compound	symmetry	system	functional	remark	quadrupole coupling eQVzz/h of ⁴⁷Ti [MHz]
tetragonal SrTiO3	I4/mcm	Ru on Ti's site, charge +2, spin 1, about C1 symmetry, nucleus: Ti with 6 O at 1.88 to 2.01 Å, 3.93 Å from the atom with the most spin	r2SCAN on HSE06 geometries	not checked against measurements; some of the distortion may be the host's own	8.87